DFT results

- VMnFeGa [F-43m]: PET-OMat-S (machine-learned potential) wavenumber of the lowest-lying optical phonon at the Brillouin zone centre (negative if imaginary) 203.8 1/cm